Simulation summary

PBEsol gives NaCl-type tin selenide (in the PbSe lattice) an average distance from each atom to its closest neighbor of 3.046 Å and an average of the 6 shortest interatomic distances from the Sn site of 3.046 Å.
PBEsol gives Al<sub>4</sub>GaInN<sub>6</sub> in Cm (uniaxial strain ∥ [100]: -2.25%, transverse dimensions constant) an average distance from each atom to its closest neighbor of 1.897 Å, a minimum first-shell distance around Al of 1.845 Å and a maximum distance from Al to its first-shell neighbors of 1.945 Å.
PBEsol predicts that AlB2-type YB2 in P6/mmm (-3% uniaxial strain along [11-20], other dimensions held) has an average distance from each atom to its closest neighbor of 2.114 Å, a minimum first-shell distance around Y of 2.660 Å and a maximum distance from Y to its first-shell neighbors of 2.683 Å.
r2SCAN+rVV10 gives hexagonal GST-147 ((0001) biaxial strain, ε<sub>∥</sub> = +2.4%, ε<sub>⊥</sub> = 0) an average distance from each atom to its closest neighbor of 3.042 Å, a minimum first-shell distance around Sb of 3.027 Å and a maximum distance from Sb to its first-shell neighbors of 3.211 Å.
PBEsol gives RuMoWO<sub>9</sub> in P4mm (+2% (110) biaxial strain) (remark: doubtful) an average distance from each atom to its closest neighbor of 1.856 Å, a minimum first-shell distance around O of 1.812 Å and a maximum distance from O to its first-shell neighbors of 2.060 Å.
PBE predicts that GaMn<sub>3</sub> in P2<sub>1</sub>/m ((010) biaxial strain, ε<sub>∥</sub> = +1%, ε<sub>⊥</sub> = 0) has an average distance from each atom to its closest neighbor of 2.495 Å, a minimum first-shell distance around Ga of 2.542 Å and a maximum distance from Ga to its first-shell neighbors of 2.688 Å.
PBE gives BaCaCd4Sb4 in P2/m (+4.5% uniaxial strain along [010], other dimensions held) an average distance from each atom to its closest neighbor of 3.035 Å, a minimum first-shell distance around Ca of 3.383 Å and a maximum distance from Ca to its first-shell neighbors of 3.428 Å.
rev-vdW-DF2 predicts that PtSeTe in P3m1 (-3.6% biaxial strain in the (10-10) plane, other dimensions held) has an average distance from each atom to its closest neighbor of 2.587 Å, a minimum first-shell distance around Se of 2.562 Å and a maximum distance from Se to its first-shell neighbors of 2.586 Å.
PBEsol gives a nanosheet of ScSbTe<sub>3</sub> an average distance from each atom to its closest neighbor of 2.914 Å, a geometric thickness (center to center of the outermost atoms) of 7.061 Å, a lattice parameter along the a axis of 4.171 Å and an average of the 6 shortest interatomic distances from the Sc site of 2.928 Å.
PBEsol gives Ti<sub>2</sub>LaKO<sub>6</sub> in Pmm2 (+1.8% shear deformation between [001] and [010]) an average distance from each atom to its closest neighbor of 2.086 Å, a minimum first-shell distance around O of 1.903 Å and a maximum distance from O to its first-shell neighbors of 2.000 Å.
r2SCAN predicts that MoWO<sub>6</sub> in Pc (+1.2% shear deformation between [001] and [010]) has an average distance from each atom to its closest neighbor of 1.789 Å, a minimum first-shell distance around O of 1.728 Å and a maximum distance from O to its first-shell neighbors of 1.915 Å.
PBEsol gives TaNbP4 in Cm (+3.6% uniaxial strain along [100], other dimensions held) an average distance from each atom to its closest neighbor of 2.480 Å, a minimum first-shell distance around Nb of 2.570 Å and a maximum distance from Nb to its first-shell neighbors of 3.246 Å.
PBE gives Ga<sub>2</sub>W<sub>3</sub>Hf<sub>3</sub> in R32 ((0001) biaxial strain, ε<sub>∥</sub> = +1.5%, ε<sub>⊥</sub> = 0) an average distance from each atom to its closest neighbor of 2.705 Å, a minimum first-shell distance around Ga of 2.884 Å and a maximum distance from Ga to its first-shell neighbors of 3.057 Å.
PBEsol predicts that defect chalcopyrite zinc gallium selenide in I-4 (+1.5% shear deformation between [110] and [001]) has an average distance from each atom to its closest neighbor of 2.433 Å, a minimum first-shell distance around Ga of 2.428 Å and a maximum distance from Ga to its first-shell neighbors of 2.441 Å.
PBE gives Rb<sub>5</sub>Cl<sub>4</sub>I in P4/mmm (in the Cs<sub>5</sub>Cl<sub>4</sub>I lattice) an average distance from each atom to its closest neighbor of 3.522 Å and a first-shell ⟨d⟩ at the Rb site of 3.666 Å.
PBE predicts that Zn<sub>5</sub>CdS<sub>4</sub>Se<sub>2</sub> in P3m1 (uniaxial strain ∥ [1-100]: +1.6%, transverse dimensions constant) has an average distance from each atom to its closest neighbor of 2.396 Å, a minimum first-shell distance around Se of 2.470 Å and a maximum distance from Se to its first-shell neighbors of 2.675 Å.
PBE predicts that Al<sub>7</sub>Ni<sub>3</sub>MoW in P312 (in the WMoPt<sub>3</sub>Al<sub>7</sub> lattice) has an average distance from each atom to its closest neighbor of 2.678 Å and an average of the 12 shortest interatomic distances from the Ni site of 2.783 Å.
r2SCAN predicts that Ti<sub>2</sub>ZrBa<sub>3</sub>O<sub>9</sub> in Pmm2 (+1.12% shear deformation between [100] and [010]) (remark: doubtful: the cell may not be fully relaxed) has an average distance from each atom to its closest neighbor of 2.124 Å, a minimum first-shell distance around O of 1.830 Å and a maximum distance from O to its first-shell neighbors of 2.139 Å.
PBEsol predicts that Ca<sub>3</sub>PH<sub>3</sub> in Pm-3m (in the Ca<sub>3</sub>PF<sub>3</sub> lattice) has an average distance from each atom to its closest neighbor of 2.614 Å and an average of the 4 shortest interatomic distances from the H site of 2.614 Å.
r2SCAN gives Hf<sub>2</sub>Ta<sub>3</sub>C<sub>5</sub> in I4/mmm (in the Ta<sub>3</sub>Ti<sub>2</sub>C<sub>5</sub> lattice) an average distance from each atom to its closest neighbor of 2.183 Å and an average of the 6 shortest interatomic distances from the Hf site of 2.224 Å.
r2SCAN gives Hf<sub>2</sub>GeSiO<sub>8</sub> in Cmm2 (+1.8% shear deformation between [001] and [100]) an average distance from each atom to its closest neighbor of 1.869 Å, a minimum first-shell distance around O of 1.779 Å and a maximum distance from O to its first-shell neighbors of 2.087 Å.
PBE predicts that RuAl2 in I4/mmm (+2% uniaxial strain along [100], other dimensions held) has an average distance from each atom to its closest neighbor of 2.625 Å, a minimum first-shell distance around Ru of 2.625 Å and a maximum distance from Ru to its first-shell neighbors of 3.213 Å.
PBEsol predicts that InBaAs in P3m1 (in the SrInAs lattice) has an average distance from each atom to its closest neighbor of 2.876 Å and an average of the 6 shortest interatomic distances from the Ba site of 3.290 Å.
PBE gives a nanosheet of SnZrTe<sub>4</sub> (biaxially strained in plane by -1%) an average distance from each atom to its closest neighbor of 2.916 Å, a geometric thickness (center to center of the outermost atoms) of 3.608 Å, a minimum first-shell distance around Zr of 2.903 Å and a maximum distance from Zr to its first-shell neighbors of 2.913 Å.